According to r2SCAN + Landauer transport, the Σ17 (223)[1-10] symmetric tilt grain boundary in fcc Rh (remark: this method missed its lab check; may not be converged) has a specific resistance of 0.368 fΩ m², a mean electron reflection probability of 45.3 % and a Landauer conductance per area of 1.232 ×10¹⁵ S/m².

According to LAK + Landauer transport, the CsCl-type RuAl(110) / about 10 Å of melt-quenched TaN / CsCl-type RuAl(110) junction (lowest total energy among 3 small samples, stack order bottom → top, close-packed rows aligned parallel) (remark: the same calculation in r2SCAN missed its lab check on sharp joins of pure metals; a learned potential made the glass) has a specific resistance of 6.42 fΩ m², a mean electron reflection probability of 89.7 % and a Landauer conductance per area of 0.1397 ×10¹⁵ S/m².

At the LAK + Landauer transport level, the Al-terminated θ-CuAl2(110) / MnP-type NiSi(010) junction (lower crystal first, 4:3 ratio of surface cells, max. strain 2.5%, 13° between close-packed directions of adjacent crystals) (remark: the same calculation in r2SCAN missed its lab check on sharp joins of pure metals; an idealized interface; may not be converged) shows a specific resistance of 1.77 fΩ m², a mean electron reflection probability (incident from the lower CuAl2) of 65.0 %, a mean electron reflection probability (incident from the upper NiSi) of 43.2 % and a Landauer conductance per area of 0.3066 ×10¹⁵ S/m².

According to r2SCAN + Landauer transport, the ~[0.34 -0.32 0.29] fault (initially a 1/2[1 -1 1](1 2 1) APB) in IrAl (CsCl structure) (remark: this method missed its lab check on pure metals' clean boundaries; it slid to another displacement vector as it relaxed) has a specific resistance of 6.03 fΩ m², a mean electron reflection probability of 65.3 % and a Landauer conductance per area of 0.1082 ×10¹⁵ S/m².

According to PBEsol with spin–orbit coupling + Landauer transport, the asymmetric 40.5° grain boundary (5 -14 3)/(-5 -13 6) (Σ23) in bcc W (remark: the same calculation in r2SCAN missed its lab check) has a specific resistance of 1.71 fΩ m², a mean electron reflection probability (incident from the (5 -14 3) grain) of 57.8 %, a mean electron reflection probability (incident from the (-5 -13 6) grain) of 57.0 % and a Landauer conductance per area of 0.3367 ×10¹⁵ S/m².

At the r2SCAN + Landauer transport level, the Ru(hcp)/Mo(bcc) interface in the (0001)/(110) orientation (lower crystal first, 12:11 ratio of surface cells, max. strain 2%, 14° between close-packed directions of adjacent crystals) (remark: this method missed its lab check; an idealized interface) shows a specific resistance of 0.876 fΩ m², a mean electron reflection probability (incident from the lower Ru) of 62.7 %, a mean electron reflection probability (incident from the upper Mo) of 46.9 % and a Landauer conductance per area of 0.6250 ×10¹⁵ S/m².

At the LAK + Landauer transport level, the fcc Cu(111) / 3 C atoms per nm² / fcc Cu(111) junction (listed from the bottom up, close-packed rows parallel, the two leads aligned) (remark: the same calculation in r2SCAN missed its lab check on sharp joins of pure metals; an idealized interface) shows a specific resistance of 0.311 fΩ m², a mean electron reflection probability of 25.8 % and a Landauer conductance per area of 0.8291 ×10¹⁵ S/m².

At the r2SCAN + Landauer transport level, the (115)[1-10] symmetric tilt grain boundary in C11b WSi2 (remark: this method missed its lab check on pure metals' clean boundaries; sensitive to the cell, as the crystal has few channels; may not be converged) shows a specific resistance of 6.95 fΩ m², a mean electron reflection probability of 51.6 % and a Landauer conductance per area of 0.07429 ×10¹⁵ S/m².

According to r2SCAN + Landauer transport, the bcc Mo(110)/O (28.5 atoms/nm²)/bcc Mo(110) interface (written bottom/top, parallel close-packed rows) (remark: this method missed its lab check on sharp joins of pure metals; an idealized interface; a lower structure may exist) has a specific resistance of 13.6 fΩ m², a mean electron reflection probability of 94.0 % and a Landauer conductance per area of 0.06903 ×10¹⁵ S/m².

At the PBEsol + Landauer transport level, the Σ3 (77-2)//(1 1 10) asymmetric tilt boundary about [1-10] in body-centered cubic niobium (remark: the same calculation in r2SCAN missed its lab check) shows a specific resistance of 0.529 fΩ m², a mean electron reflection probability (incident from the (77-2) grain) of 49.4 %, a mean electron reflection probability (incident from the (1 1 10) grain) of 51.4 % and a Landauer conductance per area of 0.9514 ×10¹⁵ S/m².

According to PBEsol with spin–orbit coupling + Landauer transport, the sigma-3 asymmetric tilt grain boundary (552)/(112) with tilt axis [1-10] in fcc Ir (remark: the same calculation in r2SCAN missed its lab check) has a specific resistance of 0.270 fΩ m², a mean electron reflection probability (incident from the (552) grain) of 33.7 %, a mean electron reflection probability (incident from the (112) grain) of 34.2 % and a Landauer conductance per area of 1.254 ×10¹⁵ S/m².

According to PBEsol + Landauer transport, the [1-210]-tilt symmetric grain boundary on (30-32) in hcp-Ti (remark: the same calculation in r2SCAN missed its lab check; may depend on the cell's size) has a specific resistance of 1.78 fΩ m², a mean electron reflection probability of 53.0 % and a Landauer conductance per area of 0.2981 ×10¹⁵ S/m².